DFT results

niobium molybdenum nitride (NbMoN<sub>2</sub>) (P-6m2), neutral vacancy on the Mo sublattice, 36-atom cell / PBEsol / average outward displacement of the defect's nearest neighbors: 0.070 Å / largest atomic shift in the host crystal: 0.120 Å
Sc2InAl2N5 (R3m), neutral Al vacancy (site 1 of 2), 40-atom cell / PBEsol / average outward displacement of the defect's nearest neighbors: 0.113 Å / largest atomic shift in the host crystal: 0.135 Å
Ga3PAsSb (P3m1), neutral As vacancy, 24-atom cell / PBEsol / average outward displacement of the defect's nearest neighbors: -0.498 Å / largest atomic shift in the host crystal: 1.698 Å
niobium tungsten molybdenum selenide (NbW<sub>2</sub>MoSe<sub>8</sub>) (P-6m2), neutral antisite Mo on the W sublattice, 36-atom cell / r2SCAN+D3(BJ) / average outward displacement of the defect's nearest neighbors: 0.001 Å / largest atomic shift in the host crystal: 0.006 Å
indium gallium sulfide (InGaS<sub>2</sub>) (P-6m2), neutral antisite In on the Ga sublattice, 32-atom cell / PBE+D3(BJ) / average outward displacement of the defect's nearest neighbors: 0.136 Å / largest atomic shift in the host crystal: 0.162 Å
Cd<sub>2</sub>Mg<sub>2</sub>Se<sub>3</sub>Te (P3m1), neutral vacancy on the Se sublattice (next to 4 Mg), 32-atom cell / PBE / average outward displacement of the defect's nearest neighbors: -0.174 Å / largest atomic shift in the host crystal: 0.538 Å
AsCu<sub>2</sub>Mn<sub>2</sub>Sb (P4mm), neutral vacancy on the Cu sublattice, 24-atom cell / PBEsol / average outward displacement of the defect's nearest neighbors: -0.035 Å / largest atomic shift in the host crystal: 0.223 Å
Cu-Al compound CuAl<sub>7</sub> (C2/m), neutral antisite Cu on the Al sublattice (site 2 of 4), 32-atom cell / r²SCAN / average outward displacement of the defect's nearest neighbors: -0.033 Å / largest atomic shift in the host crystal: 0.086 Å
R8 Ge, neutral vacancy (site 1 of 2), 32-atom cell / PBE / average outward displacement of the defect's nearest neighbors: -0.036 Å / largest atomic shift in the host crystal: 0.739 Å
alpha-quartz SiO2 (P3121), neutral O vacancy, 27-atom cell / PBE / average outward displacement of the defect's nearest neighbors: -0.332 Å / largest atomic shift in the host crystal: 0.671 Å
Lu-Fe compound LuFe<sub>2</sub> (Fd-3m), neutral vacancy on the Fe sublattice, 24-atom cell / PBEsol / average outward displacement of the defect's nearest neighbors: 0.059 Å / largest atomic shift in the host crystal: 0.102 Å
AlAsGa<sub>3</sub>Sb<sub>3</sub> (R3m), neutral vacancy on the Sb sublattice (site 3 of 3), under -1.5% of biaxial strain in the (0001) plane (on the ordered crystal's own axes), 32-atom cell / PBEsol / average outward displacement of the defect's nearest neighbors: -0.425 Å / largest atomic shift in the host crystal: 0.610 Å
K2PtF6 (P-3), neutral K vacancy, 27-atom cell / PBEsol / average outward displacement of the defect's nearest neighbors: 0.062 Å / largest atomic shift in the host crystal: 0.164 Å
TaMnAl10 (P312), neutral Al vacancy (site 4 of 5), 36-atom cell / PBEsol / average outward displacement of the defect's nearest neighbors: -0.014 Å / largest atomic shift in the host crystal: 0.183 Å
platinum palladium silicide (Pt<sub>3</sub>PdSi<sub>2</sub>) (C222), neutral vacancy on the Pt sublattice (site 3 of 3), 24-atom cell / PBE (remark: doubtful: the result may have an error that comes from the set-up or the analysis) / average outward displacement of the defect's nearest neighbors: -0.029 Å
chromium niobium sulfide (CrNb<sub>3</sub>S<sub>6</sub>) (P6<sub>3</sub>22), neutral antisite Cr on the Nb sublattice (site 2 of 2), 40-atom cell / PBEsol / average outward displacement of the defect's nearest neighbors: -0.107 Å / largest atomic shift in the host crystal: 0.146 Å